## Rb₂TlYCl₆ [No. 14]
r2SCAN+rVV10 shifted to the HSE06 gap results
index of refraction at 589 nm along a principal axis tilted 29° from a: 1.75
principal index of refraction at λ = 589 nm with vibration direction 61° from c: 1.76
refractive index n along [010] at λ = 589 nm: 1.76

## C₁₂H₄Cl₄S₄ [No. 14]
r2SCAN+rVV10 shifted to the HSE06 gap results
index of refraction at 589 nm along a principal axis tilted 22° from a: 1.78
refractive index n along [010] at λ = 589 nm: 2.24
principal index of refraction at λ = 589 nm with vibration direction 26° from c: 2.27

## BiCdI [No. 11]
r2SCAN+rVV10 shifted to the HSE06 gap results
index of refraction at 589 nm along a principal axis tilted 26° from a: 3.35
refractive index n along [010] at λ = 589 nm: 4.51
principal index of refraction at λ = 589 nm with vibration direction 13° from c: 4.31

## Ca(HF2)F [Cmce]
r2SCAN shifted to the HSE06 gap results
refractive index n along [100] at λ = 589 nm: 1.42
refractive index n along [010] at λ = 589 nm: 1.49
refractive index n in the crystallographic c direction at λ = 589 nm: 1.46

## alpha-cadmium metaphosphate
r2SCAN shifted to the HSE06 gap results
refractive index n along [100] at λ = 589 nm: 1.64
refractive index n along [010] at λ = 589 nm: 1.65
refractive index n in the crystallographic c direction at λ = 589 nm: 1.63

## Ni3PdO6 [R3]
r2SCAN+U shifted to the HSE06 gap results
refractive index for 589 nm light polarised normal to the c axis: 3.82
refractive index n in the crystallographic c direction at λ = 589 nm: 3.85

## CsBiSeS [No. 160]
r2SCAN+rVV10 shifted to the HSE06 gap results
refractive index for 589 nm light polarised normal to the c axis: 3.34
refractive index n in the crystallographic c direction at λ = 589 nm: 3.02

## Co₃U₂O₈ [No. 58]
r2SCAN+U shifted to the HSE06 gap results
refractive index n along [100] at λ = 589 nm: 2.21
refractive index n along [010] at λ = 589 nm: 2.25
refractive index n in the crystallographic c direction at λ = 589 nm: 2.13

## CaFe2O4-type BaHo₂O₄
r2SCAN shifted to the HSE06 gap results
refractive index n along [100] at λ = 589 nm: 1.97
refractive index n along [010] at λ = 589 nm: 2.00
refractive index n in the crystallographic c direction at λ = 589 nm: 1.98

## Ca₃In₂P₄ [No. 58]
r2SCAN shifted to the HSE06 gap results
refractive index n along [100] at λ = 589 nm: 3.22
refractive index n along [010] at λ = 589 nm: 3.45
refractive index n in the crystallographic c direction at λ = 589 nm: 3.34

## TlBi3O4Br2 [Amm2]
r2SCAN shifted to the HSE06 gap results
refractive index n along [100] at λ = 589 nm: 2.51
refractive index n along [010] at λ = 589 nm: 2.51
refractive index n in the crystallographic c direction at λ = 589 nm: 2.36

## MgBe₂P₂ [No. 164]
r2SCAN shifted to the HSE06 gap results
refractive index for 589 nm light polarised normal to the c axis: 3.10
refractive index n in the crystallographic c direction at λ = 589 nm: 3.20